Computed values

Within rev-vdW-DF2, the reaction AlH2(N(CH3)2)* → AlH(N(CH3)2)* + H* on Al-terminated D023-ZrAl3(110) (remark: this method puts whole depositions too far uphill) is found to have a reaction energy (each species adsorbed separately) of 0.12 eV.
the surface reaction CoCl2(ads) → CoCl(ads) + Cl(ads) on Al/Co-terminated CoAl(110) initially covered with CH3 at 6.6 per nm² (0.91 nm² cell) was studied in RPBE//rev-vdW-DF2 (remark: this method puts whole depositions too far uphill; the layer rearranges into a higher form than its reference, and a lower one may exist), where its reaction energy (each species adsorbed separately) equals 0.31 eV.